First-principles data

compound; system; method; remark; change in E_vac(positive polar face) − E_vac(negative polar face) due to doping [eV]
vacuum-separated Hf0.5Zr0.5O2 (111) slab containing 6 cation planes and constructed from the non-centrosymmetric orthorhombic structure (space group Pca2_1); polar axis c, Hf and Zr in alternate planes, with 1 × (OH⁻ added on the positive face and H⁺ added on the negative face), doped with 1 Ge for Hf per 45 Å² cell, dopants in the outermost cation layer at the polarization's negative face; PBEsol on r2SCAN+rVV10 geometries; "not checked against measurements; includes a lasting rearrangement of the host; sensitive to the arrangement of H"; -0.03
vacuum-separated HfO2 (111) slab containing 6 cation planes and constructed from the non-centrosymmetric orthorhombic structure (space group Pca2_1); polar axis c, 1×2 cell, 2 OH⁻ on the positive face and 2 H⁺ on the negative face, doped with 1 Si for Hf per 90 Å² cell, dopants in the middle layers; r2SCAN+rVV10; "not checked against measurements; sensitive to the arrangement of H; its sign can depend on which middle layer the dopants took"; -0.11